With HSE06, we obtain for ordered Ga0.5Al0.5Sb (space group Pmm2, No. 25) a relative energy vs. the P-4m2 ordering with 22% heteroatomic pairs of 0.951 meV per atom.